{"compound": "CsCl-type TiRu", "system": "at p = 1.5 GPa", "method": "DFT-PBE", "density of states within about 0.2 eV of the Fermi energy [states/eV per atom]": 0.257, "average vF [10⁵ m/s]": 7.140}
{"compound": "Rb2Se3", "space_group": "Cmc2_1", "system": "under uniaxial strain of -1.5% in the [010] direction", "method": "DFT-PBEsol", "longest Rb bond length in the first coordination shell [angstrom]": 3.907, "average strain perpendicular to the loading direction [%]": 0.451}
{"compound": "MgCd2S3", "space_group": "P6_3mc", "system": "+2% (10-10) biaxial strain, out-of-plane dimension fixed", "method": "DFT (LDA)", "theoretical band gap Eg [eV]": 1.15}
{"compound": "Mg2CdCaSe4", "space_group": "Cm", "system": "biaxial ε∥ = +1%, (001) plane", "method": "DFT-PBEsol", "atomic volume [A^3/atom]": 28.8}
{"compound": "MgCdTe2", "space_group": "I-42d", "method": "DFT-PBEsol", "relative total energy (Cm phase taken as zero) [meV atom⁻¹]": -2.10}
{"compound": "Ir2PtRuSi4", "space_group": "Pm", "method": "DFT-PBE", "crystal density [g/cc]": 11.38, "mean nearest-neighbour (NN) spacing [angstrom]": 2.433, "lattice parameter along the a axis [angstrom]": 5.591, "b lattice parameter [angstrom]": 3.250, "unit-cell edge length c [angstrom]": 6.366, "lattice angle β of the conventional cell [°]": 90.37}
{"compound": "Fe5Pt3Ni2", "space_group": "P4/mmm", "system": "at p = 10 GPa", "method": "DFT-PBEsol", "volume change [%]": -4.012}
{"compound": "Be3ZnO4", "space_group": "Amm2", "method": "PBE0@PBE", "theoretical smallest direct gap [eV]": 6.257}